am-InGaZnO₄ with a surface OH concentration of 6.9 per nm², adsorbed product of the step O-H* + O-Zr(NEtMe)3* → (O)2Zr(NEtMe)2* + HNEtMe (earlier: Zr(NEtMe)4 binds at O-H and loses NEtMe as HNEtMe), surface concentration Γ = 0.86 nm⁻²; r2SCAN on r2SCAN+rVV10 geometries (remark: one small patch, and a learned potential made the glass; the surface is metastable, as it has a lower form; the product may have lower forms); ΔVL on adsorption with respect to the adsorbate-free substrate -0.23 eV
α-cristobalite SiO₂(101) surface with 4.9 single silanol groups per nm², adsorbed product of the step O-SbI2* + H2O → O-SbI(OH)* + HI (earlier: SbI3 binds at O-H and loses I as HI), surface concentration Γ = 0.61 nm⁻²; r2SCAN on r2SCAN+rVV10 geometries (remark: the product may have lower forms); ΔVL on adsorption with respect to the adsorbate-free substrate -0.27 eV